DFT results

compound  functional  remark  energy change on exchange with a surface atom [eV]
isolated Cu adatom on Al(111) with 25% Ru in the top layer  r2SCAN+rVV10  the adatom is metastable, as it's lower once it enters or rearranges the surface; the adatom is partly embedded, or the surface buckles under it; the added element's arrangement is assumed  -0.079
a single W adatom on Cu(111) with Ir in a quarter of its top layer  r2SCAN+rVV10  the adatom is metastable, as it's lower once it enters or rearranges the surface; the added element's arrangement is assumed  -2.191
isolated W adatom on Ta(110) with 25% Ge in the top layer  r2SCAN+rVV10  the adatom is metastable, as it's lower once it enters or rearranges the surface; the clean slab's structure differs between functionals; the added element's arrangement is assumed  -1.546
isolated W adatom on Mo(110) with 25% Zn in the top layer  r2SCAN+rVV10  the added element's arrangement is assumed  -1.742
gold adatom on silver (110)  r2SCAN+rVV10  -  -0.058